## Pb2SSe (R-3m), (11-20) surface, 4.3 Å film
DFT (LDA) results
IP: 5.1 eV

## Al₃N₂P (Imm2), (1 0 0) surface plane, 6.7 Å film
DFT-PBE results
mean NN distance: 1.923 Å
extent of the slab's atomic coordinates along the surface normal: 6.239 Å
shortest interatomic distance: 1.809 Å

## SiGeCOS (Cc)
LAK results
remark: doubtful
me*: 0.62 m0

## InSb₃Se₃Te₃, 2D form
HSE06@PBE results
remark: doubtful
IP: 5.5 eV